Simulation summary

SbOCl in P4/nmm | r2SCAN+rVV10 | E_form: -1.3 eV per atom; vs experimental value: SbOCl (P21/c): formation enthalpy = -91 kcal/mol (298 K)
As1 P2 Ru3 Ti3 in Pnma, orthorhombic, (121) facet | r2SCAN+rVV10 | surface energy γ: 2.2 J/m²